First-principles data

Formula, Symmetry, Case, Theory, Remark, Result
BaIrAlO6, P312, "neutral interstitial Ba (Ba_i), periodic cell with 54 atoms", DFT (LDA), -, calculated gap between filled and empty levels 0.000 eV
HgMnO3, R-3, "neutral antisite Hg on the Mn sublattice (Hg_Mn), periodic cell with 40 atoms", DFT (r2SCAN), -, net spin moment of the cell 1 μB; largest spin moment on one atom 2.592 μB
MgInAl, I4mm, -, DFT (r2SCAN), -, lattice constant a 3.133 Å; lattice constant c 12.79 Å
Pd2Ni, Immm, -, PET-OMat-S (machine-learned potential), -, formation energy 0.02 eV/atom
Cs2NaTiCl6, -, "(110)-oriented film, roughly 11 Å in thickness, outermost Cl sites occupied by I", SOGGA, -, largest spin moment on one atom 1.054 μB
Mn5Ge, -, "(100)-oriented film, roughly 7 Å in thickness, outermost Mn sites occupied by Fe", DFT (r2SCAN), -, density of states within about 0.2 eV of the Fermi level 0.772 states/eV per atom; spin polarisation near the Fermi level -25.58 %; largest spin moment on one atom 3.781 μB
RaSr2Cd6As6, P-31m, -, TASK, -, electron effective mass 0.16 m_e
(11-20)-oriented Fr2HCl surface, R-3m, film thickness 14.2 Å, hybrid DFT (HSE06), -, calculated smallest direct gap 3.305 eV
AlNbO4, C2/c, "neutral missing Nb atom (V_Nb), periodic cell with 24 atoms", DFT-PBEsol, -, net spin moment of the cell 5 μB; largest spin moment on one atom 0.843 μB
Fe4RuCo4Ni, Pm, -, BLYP, doubtful, magnetic moment 1.86 μB/atom
(1 0 0)-oriented La2Pd2Sn surface, P4/mbm, film thickness 7.8 Å, DFT (r2SCAN), -, work function 2.61 eV
Cd3Hg2S5, Imm2, -, DFT-PBEsol, -, formation energy -0.45 eV/atom
NbCrPt6, P4/mmm, "neutral O interstitial, 32-atom cell", DFT (r2SCAN), -, largest shift of a host atom 0.358 Å
Ta8NiB6, Amm2, middle pair, hybrid DFT (HSE06), -, density of states within about 0.4 eV of the Fermi level 0.387 states/eV per atom
Au3Sn2Bi, P2_1/m, -, DFT-PBEsol, -, lowest optical phonon at the zone centre (negative if imaginary) 23.78 cm⁻¹
SnGe2SiTe2S6, P1, -, DFT-PBEsol, -, volume 26.9 Å³/atom
NbWSe3Te, P3m1, "Sb substituting for Te (site 2 of 2), 1 in 6", OFR2, doubtful: it includes the strain energy of another functional's geometry, substitution energy 1.26 eV
(1 0 1)-oriented LaY4Ag surface, P4/mmm, film thickness 10.4 Å, DFT (r2SCAN), -, calculated band gap 0.00 eV
Sn2PbTeO4Br2, Amm2, -, hybrid DFT (HSE06), -, mean distance from Sn to its 4 nearest neighbours 2.361 Å
(10-10)-oriented Mg3Y2Au4 surface, P-3m1, film thickness 4.1 Å, DFT (r2SCAN), -, mean distance to the nearest neighbour 2.817 Å; distance between the film's outermost nuclei 2.683 Å; shortest distance between two atoms 2.750 Å
Sb4S3Se3, P2_1/m, "neutral missing Sb atom (V_Sb) (next to 3 S and 3 Se), periodic cell with 40 atoms", r²SCAN+D3(BJ), -, mean outward shift of the defect site's first shell of neighbours 0.059 Å; largest shift of a host atom 0.563 Å
(1 0 0)-oriented Pt2AgZn2 surface, P4/mbm, film thickness 7.3 Å, DFT (r2SCAN), -, density of states within about 0.2 eV of the Fermi level 0.268 states/eV per atom
Hf4AgPd3Cu4, I4mm, -, MACE-MPA-0 (machine-learned potential), -, volume 16.5 Å³/atom
rock-salt CdS, Fm-3m, "Gd substituting for Cd (Gd_Cd), 1/16 substitution", DFT (r2SCAN), doubtful, substitution energy -3.46 eV
(0 1 0)-oriented Pd5Se surface, C2/m, film thickness 10.8 Å, DFT (LDA), -, work function 5.31 eV
(1 1 0)-oriented Sc4RuPd3 surface, P4/mmm, film thickness 6.8 Å, HISS, -, work function 3.85 eV
(1 0 1)-oriented GdNbO4 surface, I4_1/a, film thickness 9.4 Å, hybrid DFT (HSE06), -, ionization potential 6.31 eV
CaTiP2O8, C2/m, "neutral interstitial P (P_i), periodic cell with 36 atoms", DFT-PBEsol, -, net spin moment of the cell 1 μB; largest spin moment on one atom 0.350 μB
ZrTiN2, P4mm, "neutral antisite Zr on the Ti sublattice (Zr_Ti) (site 3 of 3), periodic cell with 48 atoms", hybrid DFT (HSE06), -, density of states within about 0.4 eV of the Fermi level 0.316 states/eV per atom
Mg14CoGe13O42, R3, -, DFT (LDA), -, largest spin moment on one atom 3.107 μB
In2Ga4PAs5, P3m1, "neutral antisite As on the Ga sublattice (As_Ga) (site 3 of 4), periodic cell with 36 atoms", DFT-PBEsol, doubtful, net spin moment of the cell 0.222 μB; largest spin moment on one atom 0.025 μB
Ga4Al2P3As3, Pm, "Se substituting for P (Se_P) (site 1 of 3), 1/6 substitution", DFT (r2SCAN), -, calculated widest gap near the Fermi level 1.286 eV; calculated gap between filled and empty levels 0.000 eV